PBEsol predicts that BaLi2SSe2SnTe (Cm, No. 8) has a volume of 27.0 Å³ per atom. MACE-MPA-0 (machine-learned potential) gives Ag3CrTe4 (P-43m, No. 215) a volume of 35.8 Å³ per atom.